BaSrCuAsO (space group Pm) (Pm order with 64% unlike pairs) was studied in r2SCAN+D4 (remark: doubtful: a label or description may not fit the structure that was computed), where its relative energy vs. the Pm ordering with 57% heteroatomic pairs equals 6.917 meV per atom.